Calculated properties

compound, space group, system, method, remark, result
α-cristobalite SiO2(101) with 4.9 single silanols per nm², -, "C atom (bonded to 3 H and O; one of 4 alike) of intact adsorbed Hf(OMe)4, coverage 0.61 per nm²", r2SCAN on r2SCAN+rVV10 geometries, -, "atoms-in-molecules (AIM) charge on C in the ground state 0.49 e; C Bader charge (core-hole state, incl. hole charge) -0.54 e; screening electrons gained by the adsorbate with the core hole (Bader count, which overstates charge transfer) 0.07; range of initial-state C 1s core-level shifts among like atoms (max − min) 0.17 eV"
amorphous In-Zn oxide (In:Zn = 1:1), -, "In atom (bonded to 6 O; 3.96 Å from the defect) at an O vacancy (charge 0; the missing O was bonded to 2 In and 2 Zn; nearest metals Zn at 1.6 Å, In at 2.0 Å, Zn at 2.1 Å, In at 2.3 Å and Zn at 3.4 Å)", LAK on r2SCAN geometries, "such values missed their lab check, which had only other elements; a learned potential made the glass; it may ionize in a larger cell", quadrupole coupling constant C_Q of ¹¹⁵In -152 MHz
bare TiN(100), -, "C atom (bonded to 3 H and C) of intact adsorbed Si(nPr)Cl3, coverage 0.86 per nm²", r2SCAN ΔSCF on r2SCAN+rVV10 geometries, "its lab check passed, but had no case like this; at best metastable, as a reacted form is lower; a bond of the surface opens; the hole is probably overscreened in this small cell", C 1s core-level binding energy relative to E_F (calibrated against one experimental peak) 286.04 eV
B20 CoSi, P2₁3, -, PBEsol + Boltzmann transport, the same calculation in r2SCAN missed its lab check, resistivity due to electron-phonon scattering at 295 K 65.4 μΩ-cm; resistivity due to electron-phonon scattering at 373 K 72.8 μΩ-cm; resistivity due to electron-phonon scattering at 673 K 94.4 μΩ-cm